Simulation summary

r²SCAN gives an In atom (bonded to 5 O at 2.10 to 2.28 Å) in amorphous In-Zn oxide (In:Zn = 2:1) (defect-free, quenched sample 1) (remark: such values missed their lab check, which had only other elements; a learned potential made the glass) a ¹¹⁵In quadrupolar coupling constant C_Q of 289 MHz and a quadrupole asymmetry parameter η of 0.23.

rev-vdW-DF2 predicts that O on Se's site in free-standing monolayer InSe has a q at EF = E_VBM + Eg/2 of 0.00 e.

HSE06 on r²SCAN geometries gives an O atom (bonded to 3 In; 3.18 Å from the defect) at an O vacancy (charge +2; the missing O was bonded to 4 In; nearest metals In at 2.2 Å, In at 2.2 Å, In at 2.7 Å, In at 3.4 Å and In at 3.7 Å) in amorphous multicomponent oxide with In, Ga and Zn cations in a mole ratio of 4:1:1 (remark: such values missed their lab check; a learned potential made the glass; includes a lasting rearrangement of the glass) a ¹⁷O QCC (C_Q) of 5.07 MHz.

r²SCAN on r²SCAN+rVV10 geometries predicts that the reaction Si-H + HCl → Si-Cl + H2 of one molecule with one Si-H bond in Si40C44H60 model of a-SiC:H at 42 at% H (one bond (1.48 Å) selected as representative, nearest neighbors of the attacked Si: H 1.48 Å, C 1.92 Å, C 1.93 Å, C 2.03 Å, leaving H bonded to 1 Si) (remark: barely checked against measurements; the glass is a bond-switching model; probably about 0.2 eV too low, to judge by coupled cluster on molecules) has a transition-state energy relative to the gas-phase molecule and pristine glass of 2.07 eV and an energy barrier relative to the most stable pre-reaction complex at the bond of 1.52 eV.

HSE06-D3(BJ)//r²SCAN+rVV10 predicts that the reaction O-[C6H11]* + Ru(EtCp)2 → O-Ru(EtCp)* + [C6H11]EtCp (Ru(EtCp)2 = bis(ethylcyclopentadienyl)ruthenium) at a full inhibitor layer of 3-hexyne (bound by hexyne + H* → C6H11*; 2.7 per nm²) on a-TiO2 with an OH site density of 4.1 sites/nm² (A = 1.46 nm² per cell) (remark: not checked against measurements; one patch of a glass that a learned potential made) has a reaction energy from the separated reactants to the adsorbed products of 1.03 eV.

r²SCAN + T-matrix and Boltzmann transport gives a S-on-P substitution (SP) in zinc-blende AlP [F-43m] (+1 charge state, 1 × 10²⁰ defects per cm³, excluding phonon scattering by free carriers) (remark: this method missed its lab check on dopants that give free carriers; the defect's scattering is probably a little low) a lattice thermal conductivity at 300 K with a boundary scattering length of 20 nm of 13.6 W/m-K, a lattice thermal conductivity at 300 K with a boundary scattering length of 100 nm of 34.7 W/m-K and a lattice thermal conductivity at 300 K with a boundary scattering length of 1000 nm of 69.8 W/m-K.

LAK on r²SCAN geometries predicts that a Zn atom (bonded to 3 O; 3.88 Å from the defect) at an O vacancy holding one H (charge -1; as H on metal; the missing O was bonded to 1 Ga and 2 Zn; nearest metals Zn at 1.6 Å, Ga at 1.7 Å, Zn at 2.1 Å, Zn at 2.8 Å and Zn at 3.7 Å) in InGaZnO4 in a low-density amorphous state at 5.24 g/cm³ (remark: such values missed their lab check; a learned potential made the glass; it may ionize in a larger cell; metals trap two of the electrons, and in HSE06 such forms are almost never as stable as charge +1) has an electric quadrupole interaction constant C_Q(⁶⁷Zn) of 52.4 MHz.

HSE06 on r²SCAN geometries predicts that an O atom (bonded to 2 In and 1 Ga at 1.87 to 2.17 Å) in amorphous multicomponent oxide with In, Ga and Zn cations in a mole ratio of 1:1:4 (defect-free quenched configuration #1) (remark: such values missed their lab check; a learned potential made the glass) has a ¹⁷O QCC (C_Q) of 4.06 MHz.

r²SCAN+rVV10 gives AlCl3 adsorption on AlN(10-10) bearing Al–OH and N–H terminations, one per top atom (molecular adsorbate, areal density 1.08 nm⁻²) (remark: the surface is metastable, as it has a lower form; a bond of the surface opens) a q_ads (Bader, net) of 0.02 e and a ΔE_vac on adsorption of 1.32 eV.

LAK + Boltzmann transport with a constant mean free path predicts that C15 YRh2 (at the r2SCAN equilibrium geometry) (remark: the same calculation in r2SCAN missed its lab check) has a single-band carrier concentration at 295 K from the absolute value of the mean RH of 2.71 ×10²² cm⁻³ and a ratio of Hall mobility to mean free path (in nm) at 295 K of 1.43 cm2/V·s.

GGA-PBEsol predicts that the CsCl-type NiAl(110) / 3 atomic planes of Ta-terminated rock-salt TaN(111) / CsCl-type NiAl(110) junction (listed from the bottom up, matched at 8:11:8 surface cells, strained by up to 2.4%, each crystal's close-packed rows turned from the last one's by 8° then 8°) (remark: the same calculation in r2SCAN missed its lab check; an idealized interface) has a work of adhesion, TaN and upper NiAl of 4.14 J m⁻².

PBEsol + Landauer transport predicts that the Σ59 (7-13)[11-2] symmetric tilt grain boundary in CsCl-type IrAl (remark: the same calculation in r2SCAN missed its lab check on pure metals' clean boundaries; may not be converged) has a specific resistance of 6.80 fΩ m², an average probability of electron reflection of 69.2 % and a Landauer–Büttiker conductance per unit area of 0.1018 ×10¹⁵ S/m².